Calculations on RhZn7 (space group Fm-3m, #225) with DFT (r2SCAN) yield a shear modulus of 45 GPa and a Young's modulus of 121 GPa.

With DFT (r2SCAN), we obtain for Ge2IrY (space group Immm, #71) a volume of 19 Å³ per atom.

Calculations on Ni2MnGa (space group I4/mmm) with PBEsol+DMFT at 600 K with a fixed double counting yield a magnetic ions' share of the states at the poorer edge of the gap by DMFT, taken as 0 if there is no gap or a wide band sets it of 0.00 %.

With DFT (r2SCAN), we obtain for double perovskite InO6OsSr2 a volume of 13 Å³ per atom.

Calculations on AgCdInSe3 (space group Cm, #8) with r2SCAN+rVV10 yield a shear modulus of 12 GPa and a Young's modulus of 35 GPa.

With hybrid DFT (HSE06), we obtain for potassium tetrathiomolybdate (space group Pnma, #62) a calculated band gap of 2.1 eV.

Calculations on BaF4OV (space group Fdd2, #43) with r2SCAN+U yield a bulk modulus of 53 GPa.

Calculations on bixbyite gadolinium oxide with DFT (r2SCAN) yield a density of 7.64 g/cm³, an energy above competing phases of -473 meV/atom and a cohesive energy of 7.03 eV/atom. In experiments on it, the density is 7.41 g/cm³ (288 to 298 K).

With r2SCAN+rVV10, we obtain for TaSe (space group R-3m) a volume of 21 Å³ per atom.

Calculations on rubidium magnesium chloride (space group P6_3/mmc, #194) with r2SCAN+U yield a magnetic moment of 0.0 μB per atom.

With DFT (r2SCAN), we obtain for the (11-1) surface of Cs3InO3 (space group P21/c) a surface energy of 0.3 J/m².

With DFT (r2SCAN), we obtain for kurgantaite (SrCaB5O9Cl·H2O) a bulk modulus of 85 GPa.